With PBEsol ΔSCF on r²SCAN+rVV10 geometries, we obtain for a surface Hf atom (bonded to 6 O, and to Cl of the adsorbate; 1.8 Å below the adsorbate-free surface's top heavy atom; one of 2 alike) beside intact adsorbed SiMeCl3 on hydroxylated monoclinic HfO2 (-111) facet with 2.3 terminal OH and 2.3 μ-OH groups per nm² (adsorbate coverage of 0.76 per nm²) (remark: its lab check passed, but had no case like this; its calibration, in a metal, may not carry over; at best metastable, as a reacted form is lower; less sure for a transition metal in a compound) a Hf 4f7/2 binding energy (referenced to the vacuum level of the adsorbate-free surface, calibrated to one measured line) of 21.02 eV.